F⁻-induced Si–C bond rupture in Si(OH)₃-CH(SiH₃)₂ (a molecular model of SiC or SiCO) in aqueous media, associative attack at 1 molar etchant, with 3 more water molecules included explicitly | ωB97M-V/C-PCM//B3LYP-D4 (remark: this method missed its lab check) | Gibbs energy of the reactant complex relative to the separated reactants (25 °C): 3.5 kJ/mol | Gibbs energy of the first transition state relative to the separated reactants (Si-F forms, 25 °C): 46.3 kJ/mol | Gibbs energy of the intermediate relative to the separated reactants (adduct, 25 °C): 30.7 kJ/mol | Gibbs energy of the second transition state relative to the separated reactants (Si-C breaks and H transfer, 25 °C): 96.4 kJ/mol | Gibbs energy of the product complex relative to the separated reactants (25 °C): -50.0 kJ/mol
the aqueous cleavage of the Si-C bond of SiF-CH2 at a corner of the cage Si4(CH2)6, whose other corners bear H (a cluster model of SiC) by acid hydrolysis with H3O⁺, 3 further explicit waters, etchant at 1 mol/L, direct path with no adduct | PBE0-D3(BJ)/SMD//B3LYP-D4 (remark: this method missed its lab check; probably too high, as the hydronium must stay beside the bond) | Gibbs energy of the reactant complex relative to the separated reactants (25 °C): 30.9 kJ/mol | Gibbs energy of the transition state relative to the separated reactants (Si-O forms, Si-C breaks and 4 H transfers, 25 °C): 187.9 kJ/mol | Gibbs energy of the product complex relative to the separated reactants (25 °C): -26.5 kJ/mol
the aqueous cleavage of the Al-O bond of AlF2(H2O)-OAl(OH)2(H2O) (a cluster model of Al2O3) by HCl, 3 further explicit waters, etchant at 1 mol/L, its parts already together, a path on which the metal first binds the new group | ωB97M-V/C-PCM//B3LYP-D4 (remark: this method missed its lab check; includes the metal's uptake of water; the metal may hold too few waters; forms with a further bridge, which can be much lower, were left out) | Gibbs energy of the reactant complex relative to the separated reactants (25 °C): -47.6 kJ/mol | Gibbs energy of the first transition state relative to the separated reactants (Al-Cl forms, 25 °C): -30.5 kJ/mol | Gibbs energy of the intermediate relative to the separated reactants (with the bond whole and a new group other than water on the metal, 25 °C): -48.9 kJ/mol | Gibbs energy of the second transition state relative to the separated reactants (Al-O breaks, 25 °C): -9.8 kJ/mol | Gibbs energy of the product complex relative to the separated reactants (25 °C): -6.1 kJ/mol
Ge-Ge bond breaking in GeH(SiH₃)₂-GeH₃ (cluster model of SiGe, etchant: HF, solvent: water), 1 M etchant, +3 explicit H2O, direct reaction, no adduct formed | LC-ωPBE-D3(BJ)/SMD//B3LYP-D4 (remark: this method missed its lab check) | Gibbs energy of the reactant complex relative to the separated reactants (25 °C): 26.6 kJ/mol | Gibbs energy of the transition state relative to the separated reactants (Ge-F forms, Ge-Ge breaks and 4 H transfers, 25 °C): 181.6 kJ/mol | Gibbs energy of the product complex relative to the separated reactants (25 °C): 44.7 kJ/mol
silicon nitride wet-etch step in which water, aided by H₂SO₄, cleaves the Si-N bond of the model cluster Si(NH₂)₂F-NHSiH₃ in aqueous solution, 3 more waters included explicitly, 1 mol dm⁻³ etchant with its components already associated, proceeds associatively | PBE0-D3(BJ)/SMD//B3LYP-D4 (remark: this method missed its lab check) | Gibbs energy of the reactant complex relative to the separated reactants (25 °C): -5.8 kJ/mol | Gibbs energy of the first intermediate relative to the separated reactants (adduct, 25 °C): -37.0 kJ/mol | Gibbs energy of the second transition state relative to the separated reactants (2 H transfers, 25 °C): -28.2 kJ/mol | Gibbs energy of the second intermediate relative to the separated reactants (adduct, 25 °C): -61.0 kJ/mol | Gibbs energy of the third transition state relative to the separated reactants (Si-O forms, 25 °C): -46.1 kJ/mol | Gibbs energy of the third intermediate relative to the separated reactants (adduct, 25 °C): -66.3 kJ/mol
the aqueous cleavage of the Si-N bond of Si(NH2)3-NH2 (a cluster model of silicon nitride) by H2SO4, 3 further explicit waters, etchant at 1 mol/L, its parts already together, associative path | LC-ωPBE-D3(BJ)/SMD//B3LYP-D4 (remark: this method missed its lab check) | Gibbs energy of the reactant complex relative to the separated reactants (25 °C): -54.7 kJ/mol | Gibbs energy of the first transition state relative to the separated reactants (Si-O forms, 25 °C): -39.4 kJ/mol | Gibbs energy of the intermediate relative to the separated reactants (adduct, 25 °C): -111.1 kJ/mol | Gibbs energy of the second transition state relative to the separated reactants (Si-N breaks, 25 °C): -62.8 kJ/mol | Gibbs energy of the product complex relative to the separated reactants (25 °C): -150.1 kJ/mol
NH₃-mediated Si–O bond scission in the SiO₂ model cluster SiF₃-OSiH₃ in water, associative attack at 1 molar etchant, with 3 more water molecules included explicitly | LC-ωPBE-D3(BJ)/SMD//B3LYP-D4 (remark: this method missed its lab check) | Gibbs energy of the reactant complex relative to the separated reactants (25 °C): 33.7 kJ/mol | Gibbs energy of the first intermediate relative to the separated reactants (adduct, 25 °C): 7.7 kJ/mol | Gibbs energy of the second transition state relative to the separated reactants (Si-N forms, 25 °C): 36.6 kJ/mol | Gibbs energy of the second intermediate relative to the separated reactants (adduct, 25 °C): -15.5 kJ/mol | Gibbs energy of the third transition state relative to the separated reactants (2 H transfers, 25 °C): 10.2 kJ/mol | Gibbs energy of the third intermediate relative to the separated reactants (adduct, 25 °C): 3.4 kJ/mol
cleavage of the Ti–O bond of Ti(OH)₃–OSi(OH)₃, a molecular model of titanium silicate, by H₂O₂ in aqueous solution with retention of the O–O linkage, extra explicit waters: 3, etchant: 1 M, path: new group binds to the metal first | LC-ωPBE-D3(BJ)/SMD//B3LYP-D4 (remark: this method missed its lab check; includes the metal's uptake of water; the metal may hold too few waters; forms with a further bridge, which can be much lower, were left out) | Gibbs energy of the reactant complex relative to the separated reactants (25 °C): 13.4 kJ/mol | Gibbs energy of the first transition state relative to the separated reactants (Ti-O forms, 25 °C): 49.1 kJ/mol | Gibbs energy of the intermediate relative to the separated reactants (with the bond whole and a new group other than water on the metal, 25 °C): 45.0 kJ/mol | Gibbs energy of the second transition state relative to the separated reactants (Ti-O breaks, 25 °C): 48.9 kJ/mol | Gibbs energy of the product complex relative to the separated reactants (25 °C): 5.7 kJ/mol
HF₂⁻-mediated Ge–O cleavage of Ge(OH)₃-OSiH₃, a cluster model of oxidized SiGe, in aqueous solution, associative attack at 1 molar etchant, with 3 more water molecules included explicitly | r²SCAN-D4/SMD//B3LYP-D4 (remark: this method missed its lab check) | Gibbs energy of the reactant complex relative to the separated reactants (25 °C): 2.5 kJ/mol | Gibbs energy of the first transition state relative to the separated reactants (Ge-F forms, 25 °C): 17.8 kJ/mol | Gibbs energy of the intermediate relative to the separated reactants (adduct, 25 °C): -5.2 kJ/mol | Gibbs energy of the second transition state relative to the separated reactants (Ge-O breaks and H transfer, 25 °C): 24.0 kJ/mol | Gibbs energy of the product complex relative to the separated reactants (25 °C): -18.7 kJ/mol
breaking of the Ge-O bond in a cluster model of SiGe oxide, Ge(OH)₃-OSi(OH)₃, on reaction with HF in the aqueous phase, associative attack at 1 molar etchant, with 3 more water molecules included explicitly | LC-ωPBE-D3(BJ)/SMD//B3LYP-D4 (remark: this method missed its lab check) | Gibbs energy of the reactant complex relative to the separated reactants (25 °C): 13.0 kJ/mol | Gibbs energy of the first transition state relative to the separated reactants (Ge-F forms, 25 °C): 33.2 kJ/mol | Gibbs energy of the first intermediate relative to the separated reactants (adduct, 25 °C): 16.3 kJ/mol | Gibbs energy of the second transition state relative to the separated reactants (H transfer, 25 °C): 19.5 kJ/mol | Gibbs energy of the second intermediate relative to the separated reactants (adduct, 25 °C): 19.0 kJ/mol | Gibbs energy of the third transition state relative to the separated reactants (Ge-O breaks, 25 °C): 28.3 kJ/mol
Si-H bond oxidation by aqueous peracetic acid (Si cluster model Si(SiH₃)₂F-H), reactants plus 3 explicit H2O, etchant conc. 1 M, multistep oxidative route | r²SCAN-D4/SMD//B3LYP-D4 (remark: this method missed its lab check) | Gibbs energy of the reactant complex relative to the separated reactants (25 °C): 24.9 kJ/mol | Gibbs energy of the first transition state relative to the separated reactants (Si-O forms and 2 H transfers, 25 °C): 31.0 kJ/mol | Gibbs energy of the intermediate relative to the separated reactants (adduct, 25 °C): 33.4 kJ/mol | Gibbs energy of the second transition state relative to the separated reactants (H-O forms, Si-H breaks, O-O breaks and H transfer, 25 °C): 40.8 kJ/mol | Gibbs energy of the product complex relative to the separated reactants (25 °C): -415.8 kJ/mol
oxidative attack of H₂O₂ on the Si–Si bond of SiH₂(OH)–SiH(SiH₃)₂ (a cluster representing silicon) in water, reactants plus 3 explicit H2O, etchant conc. 1 M, multistep oxidative route | PBE0-D3(BJ)/SMD//B3LYP-D4 (remark: this method missed its lab check) | Gibbs energy of the reactant complex relative to the separated reactants (25 °C): 20.9 kJ/mol | Gibbs energy of the first intermediate relative to the separated reactants (adduct, 25 °C): 65.4 kJ/mol | Gibbs energy of the second transition state relative to the separated reactants (2 H transfers, 25 °C): 67.5 kJ/mol | Gibbs energy of the second intermediate relative to the separated reactants (adduct, 25 °C): 43.1 kJ/mol | Gibbs energy of the third transition state relative to the separated reactants (Si-O forms, Si-Si breaks, O-O breaks and H transfer, 25 °C): 74.6 kJ/mol | Gibbs energy of the product complex relative to the separated reactants (25 °C): -474.3 kJ/mol